| Formula | Symmetry | Theory | Average volume per atom [A^3/atom] |
|---|---|---|---|
| Pd3Co | C2/c | DFT-PBEsol | 13.7 |
| TaWMo3N5 | P3m1 | DFT (LDA) | 10.0 |